Calculated properties

We ran r²SCAN on an O atom (bonded to 3 Ga; 2.25 Å from the defect) at interstitial H (charge -1; as a hydroxyl; nearest metals Ga at 2.4 Å, Ga at 2.5 Å, Ga at 2.8 Å, Ga at 3.0 Å and Ga at 3.2 Å) in amorphous Ga-Zn-O with Ga:Zn = 5:1 (remark: such values missed their lab check; a learned potential made the glass; metals trap two of the electrons; includes a lasting rearrangement of the glass) and found that its ¹⁷O C_Q is 4.53 MHz and its ηQ is 0.56.
When GaN(10-10) terminated with one F per top Ga and one H per top N, after adsorption of 4.1 HF per nm² (periodic surface cell, 0.99 nm² in area) is calculated with r2SCAN+rVV10 (remark: a rebuilt layer, which a real surface needn't reach; from a provisional projection), the ⟨ICOHP⟩ of intact Ga–N back bonds, before modification, surface Ga sites taking up 1 added F is -5.58 eV and the final-state average ICOHP of the unbroken back bonds to N of surface Ga atoms having 1 added F neighbors is -5.06 eV.
We ran harmonic transition-state theory on optB88-vdW//rev-vdW-DF2 on dissociation of adsorbed Co(CH3N(CH2)CH2CH2N(CH3)CH3) into adsorbed Co and adsorbed CH3N(CH2)CH2CH2N(CH3)CH3 on Co/Si-terminated CoSi2(110) (remark: the same calculation in rev-vdW-DF2 missed its lab check on barriers; an earlier saddle may be higher) and found that its log10(kf/s⁻¹) at 200 °C is 7.6, its log10(kf/s⁻¹) at 300 °C is 8.5, its log10(kf/s⁻¹) at 400 °C is 9.2 and its log10 of the backward rate constant in site⁻¹ s⁻¹ at 300 °C and unit coverages is 3.2.
We ran rev-vdW-DF2 on the CH3CHO* → CH3CO* + H* step on the (001) face of Al/Cu-terminated η2-CuAl, indexed with b < c < a (remark: this method missed its lab check) and found that its energy barrier for the surface reaction from the adsorbed initial state is 0.67 eV and its ETS relative to the gas-phase reactant is -1.27 eV.
We ran PBEsol on r2SCAN geometries on an Ta atom inserted into amorphous Si3N4 (cell average, taking the minimum-energy configuration from each cell) (remark: not checked against measurements; a learned potential made the glass; the guest binds to a flaw of the glass in some cells; charge or spin leaves the guest in some cells; this method may prefer other sites) and found that its donor level (+1/0) above Ev is 1.84 eV.
We ran r2SCAN+rVV10 on 4H-SiC(000-1), with one H on each top C atom, after adsorbing 12.2 H per nm² (0.98 nm² cell) (remark: a rebuilt layer, which a real surface needn't reach; from a provisional projection; on the hexagonally stacked one of this polytype's two terraces) and found that its ⟨ICOHP⟩ of intact C–Si back bonds, before modification, surface C sites taking up 1 added H is -7.24 eV and its final-state average ICOHP of the unbroken back bonds to Si of surface C atoms having 1 added H neighbors is -7.34 eV.
We ran HSE on a Ga dangling bond (backed by three N) near the interface of SiO2 on the polar faces of Al0.25Ga0.75N (0.6 Å into the Al0.25Ga0.75N from interface 1, the metal face, (0001), of Al0.25Ga0.75N against SiO2, total charge 0, reaction: among the atoms of Ga• + HF, a step that breaks F-H and forms Al-F and O-H) (remark: one path at one site in one model; a more direct path may be much lower; an end point may not be fully relaxed; more than one step, with one saddle converged; the path dips below its end; not checked against measurements) and found that its reverse barrier is 1.04 eV.
When ReF6 + SiH(CH3)3 → ReHF5 + SiF(CH3)3 (gas-phase ligand exchange) is calculated with transition-state theory with Eckart tunneling on PW6B95-D3(BJ)//ωB97X-D3(BJ) (remark: not checked against measurements; part of the path wasn't followed, so the barrier may be higher; strong spin-orbit coupling is left out), the log₁₀[k∞(100 °C)/(cm³ molec⁻¹ s⁻¹)] is -19.1, the log₁₀[k∞(200 °C)/(cm³ molec⁻¹ s⁻¹)] is -18.2, the log₁₀[k∞(300 °C)/(cm³ molec⁻¹ s⁻¹)] is -17.6 and the log₁₀[k∞(400 °C)/(cm³ molec⁻¹ s⁻¹)] is -17.1.